Computed values

1. monoclinic LiSb(BO3)2 (space group P21/c): r2SCAN V_zz(Li) 0.157 ×10²¹ V/m², EFG asymmetry (Li) 0.54, Li quadrupolar coupling magnitude 0.152 MHz, maximum lithium nuclear quadrupole resonance (NQR) frequency 0.080 MHz, V_zz(Sb) -2.51 ×10²¹ V/m², EFG asymmetry (Sb) 0.96